First-principles data

[HSE06@PBE] YGa2AlN4 [Pm], (001)-plane biaxial strain: +1.6%: theoretical energy band gap = 2.47 eV